DFT results

crystal; case; functional; remark; result
amorphous SiO2 film surface with an areal OH density of 4.1/nm²; "reaction O-H* + MoOCl4 → O-MoOCl3* + HCl at a full inhibitor layer of butylphosphonic acid (bound by BuPO3H2 + OH* → PC4H10O3* + H2O; 3.4 per nm²), 1.45 nm² slab cell, gas phase at 10 Pa"; transition-state theory on HSE06-D3(BJ)//r2SCAN+rVV10; "not checked against measurements; from a constrained structure, not a true saddle; one patch of a glass that a learned potential made; the slab has a lower form; the true top may be higher; with estimated vibrations"; "log10 of the net rate per site in s⁻¹, ignoring competing reactions (250 °C) -23.2; log10 of the net rate per site in s⁻¹, ignoring competing reactions (400 °C) -18.3; log10 of the net rate per site in s⁻¹, ignoring competing reactions (550 °C) -15.1"
bare (100) face of TiN; reaction phenol → C6H5O* + H* (by C-H scission, on the surface's metal atoms), 1.16 nm² slab cell, gas phase at 10 Pa; transition-state theory on rev-vdW-DF2//r2SCAN+rVV10; "this method missed its lab check on sticking probabilities; assumes that the H is carried off; with estimated vibrations"; "log10 of the net rate per site in s⁻¹, ignoring competing reactions (150 °C) -7.4; log10 of the net rate per site in s⁻¹, ignoring competing reactions (250 °C) -6.1; log10 of the net rate per site in s⁻¹, ignoring competing reactions (350 °C) -5.2; log10 of the net rate per site in s⁻¹, ignoring competing reactions (450 °C) -4.6"
clean tungsten (110) surface; reaction ZrCp(NMe2)3 → Zr(C5H5)(NMe2)2* + NMe2* (ZrCp(NMe2)3 = (cyclopentadienyl)tris(dimethylamido)zirconium), 1.13 nm² slab cell, gas phase at 10 Pa; transition-state theory on r2SCAN+rVV10; "this method missed its lab check on sticking probabilities; crowded by its periodic images; the adsorbed molecule has a nearly broken bond; the product can fall back, so it assumes a further step that takes 1 s; with estimated vibrations"; "log10 of the net rate per site in s⁻¹, ignoring competing reactions (150 °C) -1.9; log10 of the net rate per site in s⁻¹, ignoring competing reactions (250 °C) -0.7; log10 of the net rate per site in s⁻¹, ignoring competing reactions (350 °C) -0.9; log10 of the net rate per site in s⁻¹, ignoring competing reactions (450 °C) -1.1"
clean ruthenium (0001) surface; "reaction Ru(EtCp)2 → C14H17Ru* + H* (by C-H scission; Ru(EtCp)2 = bis(ethylcyclopentadienyl)ruthenium) at a full inhibitor layer of butanethiol (bound by BuSH → C4H9S* + ½ H2; 5.7 per nm²), less one molecule per cell,, 1.57 nm² slab cell, gas phase at 10 Pa"; transition-state theory on rev-vdW-DF2//r2SCAN+rVV10; "not checked against measurements; an unconfirmed saddle; assumes that the H is carried off; with estimated vibrations"; "log10 of the net rate per site in s⁻¹, ignoring competing reactions (150 °C) -5.4; log10 of the net rate per site in s⁻¹, ignoring competing reactions (250 °C) -4.7; log10 of the net rate per site in s⁻¹, ignoring competing reactions (350 °C) -4.1"
β-Si3N4(0001) with mixed OH/NH termination (6.0 and 6.0 groups per nm², respectively); reaction O-H* + MoOF4 → O-MoOF3* + HF, 1.50 nm² slab cell, gas phase at 10 Pa; transition-state theory on rev-vdW-DF2//r2SCAN+rVV10; "this method missed its lab check on sticking probabilities; from a constrained structure, not a true saddle; includes a surface proton's move; the slab has a lower form; with estimated vibrations"; "log10 of the net rate per site in s⁻¹, ignoring competing reactions (150 °C) -2.8; log10 of the net rate per site in s⁻¹, ignoring competing reactions (250 °C) -2.3; log10 of the net rate per site in s⁻¹, ignoring competing reactions (350 °C) -1.9; log10 of the net rate per site in s⁻¹, ignoring competing reactions (450 °C) -1.5"
model native oxide of Mo: a-MoO3, 4.1 OH nm⁻²; reaction O-H* + Hf(NEtMe)4 → O-Hf(NEtMe)3* + HNEtMe (Hf(NEtMe)4 = tetrakis(ethylmethylamido)hafnium), 1.46 nm² slab cell, gas phase at 10 Pa; transition-state theory on HSE06-D3(BJ)//r2SCAN+rVV10; "r2SCAN+rVV10 missed its lab check on sticking probabilities; an electron probably moves on adsorption; an upper limit; no saddle was found; one patch of a glass that a learned potential made"; "log10 of the net rate per site in s⁻¹, ignoring competing reactions (150 °C) 4.1; log10 of the net rate per site in s⁻¹, ignoring competing reactions (250 °C) 4.1; log10 of the net rate per site in s⁻¹, ignoring competing reactions (350 °C) 4.0; log10 of the net rate per site in s⁻¹, ignoring competing reactions (450 °C) 4.0"
amorphous Ta2O5 film surface with an areal OH density of 4.7/nm²; "reaction EtOH → OEt* + H* (by O-H scission; EtOH = ethanol), 1.27 nm² slab cell, gas phase at 10 Pa"; transition-state theory on HSE06-D3(BJ)//r2SCAN+rVV10; "r2SCAN+rVV10 missed its lab check on sticking probabilities; a lower path may exist; one patch of a glass that a learned potential made; the product can fall back, so it assumes a further step that takes 1 s; the slab has a lower form; with estimated vibrations"; "log10 of the net rate per site in s⁻¹, ignoring competing reactions (150 °C) -2.2; log10 of the net rate per site in s⁻¹, ignoring competing reactions (250 °C) -4.2; log10 of the net rate per site in s⁻¹, ignoring competing reactions (350 °C) -5.7; log10 of the net rate per site in s⁻¹, ignoring competing reactions (450 °C) -6.8"
amorphous HfO2 film surface with an areal OH density of 6.7/nm²; "reaction O-[C6H15Si]* + HfCp(NMe2)3 → O-Hf(C5H5)(NMe2)2* + [C6H15Si]NMe2 (HfCp(NMe2)3 = (cyclopentadienyl)tris(dimethylamido)hafnium) at a full inhibitor layer of butyl(dimethylamino)dimethylsilane (bound by SiMe2(nBu)(NMe2) + H* → SiC6H15* + C2H7N; 2.5 per nm²), 1.19 nm² slab cell, gas phase at 10 Pa"; transition-state theory on ωB97M-V//r2SCAN+rVV10; "not checked against measurements; from a constrained structure, not a true saddle; one patch of a glass that a learned potential made; the final products' energy is unknown; with estimated vibrations"; "log10 of the net rate per site in s⁻¹, ignoring competing reactions (150 °C) -46.4; log10 of the net rate per site in s⁻¹, ignoring competing reactions (250 °C) -38.9; log10 of the net rate per site in s⁻¹, ignoring competing reactions (350 °C) -33.8"
clean copper (111) surface; "reaction [C6H6N]* + HfCpCl3 → Cl* + [C6H6N]Hf(C5H5)Cl2 (HfCpCl3 = trichloro(cyclopentadienyl)hafnium) at a full inhibitor layer of aniline (bound by aniline → C6H6N* + ½ H2; 5.4 per nm²), 1.48 nm² slab cell, gas phase at 10 Pa"; transition-state theory on rev-vdW-DF2//r2SCAN+rVV10; "not checked against measurements; a surface atom is drawn up, over an unknown barrier; an inhibitor lifts off the surface, over an unknown barrier; from a constrained structure, not a true saddle; includes a rearrangement of the surface; the separated products may be too high; the top may be a constrained point on the way into the layer; the true top may be higher; with estimated vibrations"; "log10 of the net rate per site in s⁻¹, ignoring competing reactions (150 °C) -14.8; log10 of the net rate per site in s⁻¹, ignoring competing reactions (250 °C) -12.2; log10 of the net rate per site in s⁻¹, ignoring competing reactions (350 °C) -10.4"
amorphous Al2O3 film surface with an areal OH density of 7.2/nm²; "reaction O-H* + MoCp2H2 → O-MoH2(C5H5)* + CpH (MoCp2H2 = bis(cyclopentadienyl)dihydridomolybdenum) at a full inhibitor layer of (dimethylamino)trimethylsilane (bound by SiMe3(NMe2) + H* → SiC3H9* + C2H7N; 2.7 per nm²), 1.11 nm² slab cell, gas phase at 10 Pa"; transition-state theory on optB88-vdW//r2SCAN+rVV10; "not checked against measurements; from a constrained structure, not a true saddle; one patch of a glass that a learned potential made; the final products' energy is unknown; the slab has a lower form; with estimated vibrations"; "log10 of the net rate per site in s⁻¹, ignoring competing reactions (150 °C) -41.9; log10 of the net rate per site in s⁻¹, ignoring competing reactions (250 °C) -34.1; log10 of the net rate per site in s⁻¹, ignoring competing reactions (350 °C) -28.7"